* solid C5H10Si (SMILES C#C[Si](C)(C)C), molecular crystal, space group P21, 6 formula units per primitive cell: rev-vdW-DF2 Si-C bond length (avg.) 1.870 Å, smallest intermolecular C–H separation 2.67 Å, shortest intermolecular H···H distance 2.27 Å, shortest intermolecular C···C distance 3.60 Å